First-principles data

* amorphous InGaO_x (In/Ga = 1/1), O atom (bonded to 1 In and 2 Ga; 3.18 Å from the defect) at an O vacancy with one H 3.3 Å away (charge -1; as H on metal; the missing O was bonded to 1 In and 2 Ga; the metals nearest to the vacant site are In at 1.5 Å, Ga at 1.7 Å, Ga at 2.7 Å, Ga at 3.5 Å and In at 3.7 Å): DFT-r2SCAN (remark: not checked against measurements; a learned potential made the glass; metals trap two of the electrons, and in HSE06 such forms are almost never as stable as charge +1; without the cell's charged background, about 0.2 eV higher per unit of positive charge; with the core hole its sign may differ) initial-state ΔBE(O 1s) vs. the O mean in the defect-free film -0.17 eV, O 1s binding energy shift without final-state effects, relative to the same atom in the absence of the defect -0.21 eV
* amorphous InGaO_x (In/Ga = 1/2), O atom (bonded to 1 In and 2 Ga; 3.64 Å from the defect) at interstitial H (charge -1; as a hydroxyl; nearest metals Ga at 2.4 Å, Ga at 2.5 Å, Ga at 2.5 Å, In at 2.9 Å and Ga at 3.2 Å): DFT-r2SCAN (remark: not checked against measurements; a learned potential made the glass; metals trap two of the electrons, and in HSE06 such forms are almost never as stable as charge +1; without the cell's charged background, about 0.2 eV higher per unit of positive charge; with the core hole its sign may differ) initial-state ΔBE(O 1s) vs. the O mean in the defect-free film 0.28 eV, O 1s binding energy shift without final-state effects, relative to the same atom in the absence of the defect -0.32 eV
* amorphous InGaZnO_x (In/Ga/Zn molar ratio 5/1/6), O atom (bonded to 1 In and 2 Zn; 3.46 Å from the defect) at an O vacancy with one H 2.7 Å away (charge -1; as H on metal; the missing O was bonded to 2 In and 2 Zn; the metals nearest to the vacant site are In at 1.7 Å, Zn at 1.9 Å, In at 2.0 Å, Zn at 2.7 Å and Ga at 3.6 Å): DFT-r2SCAN (remark: not checked against measurements; a learned potential made the glass; it may ionize in a larger cell; metals trap two of the electrons, and in HSE06 such forms are almost never as stable as charge +1; without the cell's charged background, about 0.2 eV higher per unit of positive charge; with the core hole its sign may differ) initial-state ΔBE(O 1s) vs. the O mean in the defect-free film -0.57 eV, O 1s binding energy shift without final-state effects, relative to the same atom in the absence of the defect -0.13 eV
* amorphous GaZnO_x (Ga/Zn = 1/5), O atom (bonded to 4 Zn; 2.71 Å from the defect) at an O vacancy with one H 2.4 Å away (charge -1; as H on metal; the missing O was bonded to 4 Zn; the metals nearest to the vacant site are Zn at 1.6 Å, Zn at 1.6 Å, Zn at 1.8 Å, Zn at 2.3 Å and Zn at 3.2 Å): DFT-r2SCAN (remark: not checked against measurements; a learned potential made the glass; the structure isn't a minimum in HSE06; it may ionize in a larger cell; metals trap two of the electrons, and in HSE06 such forms are almost never as stable as charge +1; without the cell's charged background, about 0.2 eV higher per unit of positive charge; with the core hole its sign may differ) initial-state ΔBE(O 1s) vs. the O mean in the defect-free film 0.01 eV, O 1s binding energy shift without final-state effects, relative to the same atom in the absence of the defect -0.15 eV
* amorphous InGaZnO_x (In/Ga/Zn molar ratio 4/1/1), O atom (bonded to 3 In; 3.10 Å from the defect) at interstitial H (charge +1; as a hydroxyl; nearest metals Ga at 2.6 Å, In at 2.6 Å, In at 2.8 Å, In at 3.0 Å and In at 3.3 Å): DFT-r2SCAN (remark: not checked against measurements; a learned potential made the glass; the structure isn't a minimum in HSE06; includes a lasting rearrangement of the glass; without the cell's charged background, about 0.2 eV higher per unit of positive charge; with the core hole its sign may differ) initial-state ΔBE(O 1s) vs. the O mean in the defect-free film -0.55 eV, O 1s binding energy shift without final-state effects, relative to the same atom in the absence of the defect 0.02 eV
* amorphous GaZnO_x (Ga/Zn = 5/1), O atom (bonded to 3 Ga and 1 Zn; to 3 Ga without the defect; 3.24 Å from the defect) at interstitial H (charge -1; as a hydroxyl; nearest metals Zn at 2.5 Å, Ga at 2.5 Å, Ga at 2.6 Å, Ga at 2.6 Å and Ga at 2.8 Å): DFT-r2SCAN (remark: not checked against measurements; a learned potential made the glass; metals trap two of the electrons; without the cell's charged background, about 0.2 eV higher per unit of positive charge; with the core hole its sign may differ) initial-state ΔBE(O 1s) vs. the O mean in the defect-free film 0.30 eV, O 1s binding energy shift without final-state effects, relative to the same atom in the absence of the defect 0.43 eV
* amorphous GaZnO_x (Ga/Zn = 1/2), O atom (bonded to 1 Ga and 3 Zn; 3.79 Å from the defect) at an O vacancy (charge 0; the missing O was bonded to 1 Ga and 3 Zn; nearest metals Zn at 1.4 Å, Zn at 1.8 Å, Zn at 1.8 Å, Ga at 3.2 Å and Zn at 3.2 Å): DFT-r2SCAN (remark: not checked against measurements; a learned potential made the glass; includes a lasting rearrangement of the glass; with the core hole its sign may differ) initial-state ΔBE(O 1s) vs. the O mean in the defect-free film -0.02 eV, O 1s binding energy shift without final-state effects, relative to the same atom in the absence of the defect -0.16 eV
* amorphous InGaZnO_x (In/Ga/Zn molar ratio 3/1/1), O atom (bonded to 3 In and 1 Ga; to 2 In and 1 Ga without the defect; 3.15 Å from the defect) at interstitial H (charge -1; as a hydroxyl; nearest metals Zn at 2.3 Å, In at 2.4 Å, In at 2.5 Å, In at 3.0 Å and In at 3.2 Å): DFT-r2SCAN (remark: not checked against measurements; a learned potential made the glass; it may ionize in a larger cell; metals trap two of the electrons, and in HSE06 such forms are almost never as stable as charge +1; without the cell's charged background, about 0.2 eV higher per unit of positive charge; with the core hole its sign may differ) initial-state ΔBE(O 1s) vs. the O mean in the defect-free film -0.34 eV, O 1s binding energy shift without final-state effects, relative to the same atom in the absence of the defect -0.01 eV
* amorphous Ga-Zn oxide (Ga:Zn = 2:1), O atom (bonded to 2 Ga and 1 Zn; 1.56 Å from the defect) at interstitial H (charge -1; as a hydroxyl; nearest metals Ga at 2.3 Å, Zn at 2.4 Å, Ga at 2.5 Å, Ga at 2.5 Å and Zn at 2.7 Å): DFT-r2SCAN (remark: not checked against measurements; a learned potential made the glass; metals trap two of the electrons; includes a lasting rearrangement of the glass; without the cell's charged background, about 0.2 eV higher per unit of positive charge; with the core hole its sign may differ) initial-state ΔBE(O 1s) vs. the O mean in the defect-free film 0.15 eV, O 1s binding energy shift without final-state effects, relative to the same atom in the absence of the defect 0.40 eV
* amorphous InGaO_x (In/Ga = 1/5), O atom (bonded to 1 In and 2 Ga; 2.96 Å from the defect) at an O vacancy (charge +2; the missing O was bonded to 1 In and 2 Ga; nearest metals Ga at 1.7 Å, Ga at 2.3 Å, In at 2.5 Å, Ga at 3.0 Å and Ga at 3.2 Å): DFT-r2SCAN (remark: not checked against measurements; a learned potential made the glass; without the cell's charged background, about 0.2 eV higher per unit of positive charge; with the core hole its sign may differ) initial-state ΔBE(O 1s) vs. the O mean in the defect-free film 0.15 eV, O 1s binding energy shift without final-state effects, relative to the same atom in the absence of the defect 0.46 eV
* amorphous In-Ga oxide (In:Ga = 3:1), O atom (neighbours Ga at 1.96 Å (which has 4 O), In at 2.07 Å (5 O), In at 2.08 Å (5 O); 3.62 Å from the defect) at interstitial H (charge -1; as H on metal; nearest metals Ga at 1.7 Å, In at 2.3 Å, Ga at 2.9 Å, Ga at 3.2 Å and In at 3.3 Å): DFT-r2SCAN (remark: not checked against measurements; a learned potential made the glass; usually not the lowest form at this charge; without the cell's charged background, about 0.2 eV higher per unit of positive charge; with the core hole its sign may differ) initial-state ΔBE(O 1s) vs. the O mean in the defect-free film -0.64 eV, O 1s binding energy shift without final-state effects, relative to the same atom in the absence of the defect -0.64 eV
* amorphous InGaZnO4 (cooled at 3 K/ps), O atom (bonded to 2 In and 1 Ga; 2.90 Å from the defect) at an O vacancy holding two H (charge +2; as one H on metal and a hydroxyl; the missing O was bonded to 2 In and 2 Zn; nearest metals In at 2.1 Å, In at 2.1 Å, Zn at 2.2 Å, Zn at 2.5 Å and Ga at 3.4 Å): DFT-r2SCAN (remark: not checked against measurements; a learned potential made the glass; without the cell's charged background, about 0.2 eV higher per unit of positive charge; with the core hole its sign may differ) initial-state ΔBE(O 1s) vs. the O mean in the defect-free film 0.30 eV, O 1s binding energy shift without final-state effects, relative to the same atom in the absence of the defect 0.23 eV
* amorphous In-Zn oxide (In:Zn = 2:1), O atom (bonded to 2 In and 2 Zn; 3.70 Å from the defect) at an O vacancy (charge +2; the missing O was bonded to 3 In; nearest metals In at 1.9 Å, In at 2.2 Å, In at 2.5 Å, In at 3.0 Å and In at 3.2 Å): DFT-r2SCAN (remark: not checked against measurements; a learned potential made the glass; without the cell's charged background, about 0.2 eV higher per unit of positive charge; with the core hole its sign may differ) initial-state ΔBE(O 1s) vs. the O mean in the defect-free film 0.64 eV, O 1s binding energy shift without final-state effects, relative to the same atom in the absence of the defect 0.01 eV
* amorphous In-Ga-Zn oxide (In:Ga:Zn = 3:1:2), O atom (bonded to 1 In and 2 Ga; 2.68 Å from the defect) at an O vacancy with one H 2.8 Å away (charge -1; as H on metal; the missing O was bonded to 2 In, 1 Ga and 1 Zn; the metals nearest to the vacant site are In at 1.5 Å, In at 2.1 Å, Zn at 2.2 Å, Ga at 2.2 Å and Ga at 3.4 Å): DFT-r2SCAN (remark: not checked against measurements; a learned potential made the glass; metals trap two of the electrons, and in HSE06 such forms are almost never as stable as charge +1; without the cell's charged background, about 0.2 eV higher per unit of positive charge; with the core hole its sign may differ) initial-state ΔBE(O 1s) vs. the O mean in the defect-free film 0.33 eV, O 1s binding energy shift without final-state effects, relative to the same atom in the absence of the defect 0.26 eV
* amorphous In-Zn oxide (In:Zn = 1:2), O atom (bonded to 1 In and 3 Zn; 3.23 Å from the defect) at an O vacancy holding one H (charge -1; as H on metal; the missing O was bonded to 1 In and 3 Zn; nearest metals Zn at 1.9 Å, Zn at 2.1 Å, In at 2.3 Å, Zn at 2.4 Å and Zn at 2.8 Å): DFT-r2SCAN (remark: not checked against measurements; a learned potential made the glass; it may ionize in a larger cell; metals trap two of the electrons, and in HSE06 such forms are almost never as stable as charge +1; without the cell's charged background, about 0.2 eV higher per unit of positive charge; with the core hole its sign may differ) initial-state ΔBE(O 1s) vs. the O mean in the defect-free film 0.51 eV, O 1s binding energy shift without final-state effects, relative to the same atom in the absence of the defect -0.16 eV
* amorphous InGaO_x (In/Ga = 2/1), O atom (bonded to 3 In and 1 Ga; to 2 In and 1 Ga without the defect; 3.33 Å from the defect) at an O vacancy holding one H (charge -1; as H on metal; the missing O was bonded to 3 In and 1 Ga; nearest metals In at 1.9 Å, Ga at 2.1 Å, In at 2.1 Å, In at 2.6 Å and In at 3.3 Å): DFT-r2SCAN (remark: not checked against measurements; a learned potential made the glass; the structure isn't a minimum in HSE06; it may ionize in a larger cell; metals trap two of the electrons, and in HSE06 such forms are almost never as stable as charge +1; without the cell's charged background, about 0.2 eV higher per unit of positive charge; with the core hole its sign may differ) initial-state ΔBE(O 1s) vs. the O mean in the defect-free film 0.56 eV, O 1s binding energy shift without final-state effects, relative to the same atom in the absence of the defect -0.11 eV